* orthorhombic Ag5Co (Cmmm, orthorhombic): hybrid DFT (HSE06) (remark: not the ground state) density of states within about 0.2 eV of the Fermi level 0.222 states/eV per atom, spin polarisation near the Fermi level -0.10 %, largest spin moment on one atom 2.062 μB
* tetragonal Mg5TiZr4 (P4/mmm, tetragonal), under biaxial strain of +2% in the (001) plane: DFT (PBEsol) density of states within about 0.2 eV of the Fermi level 0.694 states/eV per atom, energy relative to the unstrained cell 2.045 meV/atom, mean in-plane stress, positive in tension 0.848 GPa
* orthorhombic PbSiGe2 (Pmm2, orthorhombic), with the lattice vectors of SnSiGe2: SCAN density of states within about 0.2 eV of the Fermi level 0.054 states/eV per atom
* rhombohedral NbZrRuN2 (R3m, rhombohedral), ε_[0001] = -3%, uniaxial: AM05 density of states within about 0.2 eV of the Fermi level 0.631 states/eV per atom